Computed values

At the revPBE+D3 level, a two-dimensional structure of ordered Sb2S1.5Te1.5 (Cm, no. 8) (1 layer) (remark: doubtful) shows an electron affinity of 4.71 eV.
According to LAK, a two-dimensional structure of PtZnO2 (P4/nmm, no. 129) (2 layers) has an electron affinity of 4.70 eV.
According to PBE+D3(BJ), the (11-20) surface of AlB3P2As2 (R3m) (6.8 Å film) has an electron affinity of 4.52 eV.
According to DFT-PBE, a (1 1 0) slab of thortveitite-type Lu2Si2O7 (5.3 Å film) has an electron affinity of 2.85 eV.
At the DFT-PBEsol level, the (100) surface of InAl2As3 (I-4m2) (6.2 Å film) shows an electron affinity of 4.97 eV.
At the DFT-PBE level, a (1 1 0) slab of B3 AlAs (8.1 Å film) shows an electron affinity of 4.20 eV. Experiment gives AlAs (zincblende, F-43m) an electron affinity of 3.5 eV (298 K).
According to DFT-PBEsol, the (010) surface of In2Al2BAs5 (Cm) (4.0 Å film) has an electron affinity of 3.86 eV.
According to PBE+D3(BJ), a two-dimensional structure of WMo2S4Se2 (Cm, no. 8) (1 layer) has an electron affinity of 3.85 eV.
At the DFT (r2SCAN) level, the (11-20) surface of Pb2SSe (P3m1) (7.6 Å film) shows an electron affinity of 2.96 eV.
According to PBE0@PBE, a (10-10) slab of wurtzite AlN (P63mc, no. 186) (13.5 Å film) has an electron affinity of 2.31 eV. As measured, AlN (P63mc) has an electron affinity of 1.9 eV.
At the revPBE level, a two-dimensional structure of ordered ZrSTe0.25Se0.75 shows an electron affinity of 5.00 eV.
At the PBE+D3(BJ) level, the (11-20) surface of CuPt-ordered InGaSb2 (R3m) (9.1 Å film) shows an electron affinity of 3.90 eV.
At the PBE0@PBE level, a neutral selenium vacancy defect (VSe) (site 1 of 3) in a sheet of As2Se3 (30-atom cell) (remark: doubtful) shows an electron affinity of 3.82 eV.
At the HSE06@PBE level, a (0 0 1) slab of anticotunnite Na2S (4.2 Å film) shows an electron affinity of 1.29 eV.
According to DFT-PBE, the (11-20) surface of CsRbI2 (R-3m) (10.8 Å film) has an electron affinity of 1.79 eV.
According to DFT (LDA), the (11-20) surface of SnSi3 (P3m1) (4.0 Å film, hydrogen-capped) has an electron affinity of 2.90 eV.
According to DFT-PBEsol, a two-dimensional structure of SiSSe (remark: doubtful) has an electron affinity of 5.30 eV.
According to r²SCAN+rVV10, a two-dimensional structure of TlI (Cmcm, no. 63) (3 layers) has an electron affinity of 2.73 eV. In the lab, TlI (Cmcm) shows an electron affinity of 3 eV.
According to DFT (r2SCAN), the (11-20) surface of InAl2BSb4 (R3m) (10.5 Å film) has an electron affinity of 4.19 eV.
At the hybrid DFT (HSE06) level, a two-dimensional structure of W3S4Se2 (Cm, no. 8) (1 layer) (remark: doubtful: the step to a band edge, which was taken from another method's bands, may not hold here) shows an electron affinity of 3.73 eV.
At the DFT-PBE level, a (11-20) slab of ordered Sc0.5Al0.5N (P3m1, no. 156) (8.3 Å film) shows an electron affinity of 2.17 eV.
At the rev-vdW-DF2 level, a (010) film of YScInN3 (about 7 Å thick (on the ordered crystal's own axes)) shows an electron affinity of 3.00 eV.
At the DFT-PBE level, a (11-20) slab of Sn2PbSeTe2 (P3m1, no. 156) (6.6 Å film) shows an electron affinity of 3.81 eV.
At the PBE+D3(BJ) level, a two-dimensional structure of beta-GaSe (P63/mmc, no. 194) (1 layer) shows an electron affinity of 3.80 eV. When GaSe (phase not stated) is measured, the electron affinity is 3.35 eV.